Simulation summary

| formula | space group | system | functional | remark | result | measured |
|---|---|---|---|---|---|---|
| ReK$_{2}$RbO$_{4}$ | I$\bar{4}$ | biaxially strained by +0.8% in the (001) plane | SevenNet-0 (machine-learned potential) | - | atomic volume 20.8 Å³/atom | - |
| gamma-gallium monoselenide | - | +1.6% uniaxial deformation along [11$\bar{2}$0] | HSE06+D3 | - | lattice parameter a 3.766 angstrom; c-axis length 24.49 angstrom; mass density 4.879 g/cm3; average nearest-neighbor distance 2.454 angstrom; shortest bond length from Se to its first coordination sphere 2.457 angstrom; first-shell Se bond distance (max.) 2.469 angstrom | unstrained GaSe (hexagonal, P63/mmc): density = 5.03 g/cm³; unstrained GaSe (γ, R3m): a = 3.755, c = 23.92 Å |
| Y$_{4}$CSeS$_{2}$ | P2/m | - | PET-MAD-S 1.6 (machine-learned potential) | - | ΔE$_{f}$ -1.88 eV/atom | - |
| Ti2N2O | I4/mmm | - | PBEsol | doubtful | average high-frequency dielectric constant 9.809; n$_{∞}$ (orientational average) 3.132 | - |
| TiHfN$_{2}$ | Pmmn | - | OFR2 | doubtful: it includes the strain energy of another functional's geometry | ΔE$_{f}$ -1.97 eV/atom | - |
| PdHf | Cmcm | - | r²SCAN | - | mean density of states in a window of roughly ±0.2 eV centred on E$_{F}$ 0.574 states/eV per atom; mean Fermi velocity ⟨v$_{F}$⟩ 3.584 10⁵ m/s | - |
| CdB$_{2}$PbO$_{6}$ | R$\bar{3}$ | biaxially strained by +2.4% in the (10$\bar{1}$0) plane | PBEsol | - | wavenumber of the lowest-lying optical phonon at the Brillouin zone centre (negative if imaginary) 105.7 cm⁻¹; average high-frequency dielectric constant 4.755; n$_{∞}$ (orientational average) 2.180 | - |
| CaAsH | P2$_{1}$/m | - | PBEsol0+SOC | - | calculated smallest direct gap 1.690 eV; isotropic shear modulus μ (Hill approximation) 27.70 GPa; isotropic Young's modulus in the Voigt–Reuss–Hill (VRH) scheme 68.65 GPa; Hill-averaged Poisson ratio 0.239; polycrystalline longitudinal elastic wave velocity v$_{l}$ 4.826 km s⁻¹; polycrystalline shear wave velocity 2.825 km s⁻¹ | - |
| W$_{2}$GaCuO$_{6}$ | R3 | - | PBEsol | - | atomic volume 10.4 Å³/atom | - |
| YTiAu2Ge2 | P3m1 | - | r²SCAN | - | atomic volume 19.0 Å³/atom | - |
| Cd2SnGeAs4 | I-42m | - | HSE06 | - | mean density of states in a window of roughly ±0.4 eV centred on E$_{F}$ 0.057 states/eV per atom | - |
| Pt$_{2}$BaP$_{4}$ | Immm | - | PBEsol | - | ΔE$_{f}$ -0.76 eV/atom | - |